crystal  symmetry  method  result
Ca$_3$MgZn$_3$  P2$_1$/m, no. 11  r2SCAN  average Bader charge of Ca 1.21 e; average Bader charge of Mg 1.20 e; average Bader charge of Zn -1.61 e
CeCoIn$_5$  P4/mmm, no. 123  r2SCAN  average Bader charge of Ce 1.20 e; average Bader charge of Co -0.43 e; average Bader charge of In -0.15 e
LiScPaS$_4$  Imma, no. 74  r2SCAN  average Bader charge of Li 0.90 e; average Bader charge of Sc 1.88 e; average Bader charge of Pa 2.26 e; average Bader charge of S -1.26 e
Sc2CoGa  Fm-3m  r2SCAN  average Bader charge of Sc 1.45 e; average Bader charge of Co -1.30 e; average Bader charge of Ga -1.60 e
Li$_2$As  P$\bar{6}$2c, no. 190  r2SCAN  average Bader charge of Li 0.86 e; average Bader charge of As -1.72 e
Sc2RuGa3  R-3m  r2SCAN  average Bader charge of Sc 1.49 e; average Bader charge of Ru -1.28 e; average Bader charge of Ga -0.57 e
ZrTi$_2$NiPd$_3$As$_4$  Pm, no. 6  r2SCAN  average Bader charge of Zr 1.66 e; average Bader charge of Ti 1.47 e; average Bader charge of Ni -0.08 e; average Bader charge of Pd -0.50 e; average Bader charge of As -0.76 e
Ti$_4$CuGe$_3$  I4/mcm, no. 140  r2SCAN  average Bader charge of Ti 1.13 e; average Bader charge of Cu -0.17 e; average Bader charge of Ge -1.45 e
LiMnO$_4$·3H$_2$O  P6$_3$mc, no. 186  r2SCAN+rVV10  average Bader charge of Li 0.91 e; average Bader charge of Mn 2.08 e; average Bader charge of O -0.96 e; average Bader charge of H 0.62 e
RbPdRu$_2$O$_8$  C2/m, no. 12  r2SCAN  average Bader charge of Rb 0.91 e; average Bader charge of Pd 1.30 e; average Bader charge of Ru 2.13 e; average Bader charge of O -0.81 e
Sc$_2$HfZr  R3m, no. 160  r2SCAN  average Bader charge of Sc 1.01 e; average Bader charge of Hf -1.16 e; average Bader charge of Zr -0.86 e
Y$_2$Ni$_5$B$_4$  C2/m, no. 12  r2SCAN  average Bader charge of Y 1.76 e; average Bader charge of Ni -0.29 e; average Bader charge of B -0.52 e
TlHg$_6$Se$_4$Br$_5$  I4/m, no. 87  r2SCAN+rVV10  average Bader charge of Tl 0.72 e; average Bader charge of Hg 0.52 e; average Bader charge of Se -0.21 e; average Bader charge of Br -0.60 e
La2Pd4AuAs3  P-4m2  r2SCAN  average Bader charge of La 1.68 e; average Bader charge of Pd -0.41 e; average Bader charge of Au -0.49 e; average Bader charge of As -0.41 e
Hf$_3$SiN  Cmcm, no. 63  r2SCAN  average Bader charge of Hf 1.32 e; average Bader charge of Si -2.00 e; average Bader charge of N -1.96 e
ScNb$_4$Mn$_5$  P4/mmm, no. 123  r2SCAN  average Bader charge of Sc 1.23 e; average Bader charge of Nb 0.62 e; average Bader charge of Mn -0.74 e